Computed values

[r²SCAN] CaMgCo2Ge2 in P-3m1: ΔE_f = -0.31 eV per atom
[r²SCAN] Ba2Ir3AuSn4 in P-4m2, tetragonal: ΔE_f = -0.49 eV per atom